WNi3P4 [P-1]
functional: r²SCAN+rVV10
net moment: 0.00 μB per atom